K₂SnSi₃O₉·H₂O in P2₁2₁2₁ / DFT-r2SCAN / hole density-of-states effective mass: 10.94 m_e / hole effective mass in the lightest direction: 4.48 m_e